At the rev-vdW-DF2 level, the decomposition of chemisorbed or physisorbed CoI2 to surface-bound CoI and I on Co/Si-terminated CoSi2(110) (remark: DFT didn't follow the whole path) shows a cobalt-iodine distance in the activated complex (bond being broken) of 2.76 angstrom, a modulus of the imaginary harmonic frequency of the transition structure on a rigid slab of 56 cm⁻¹, a transition-state net Bader charge of the adsorbate of -0.43 e and a ΔE_ZPE‡ for the forward reaction of -0.01 eV.